We ran DFT-LDA on LiMg2Hg (space group Fm-3m) (in the LiMg2Tl lattice) and found that its theoretical band-gap energy is 0.00 eV.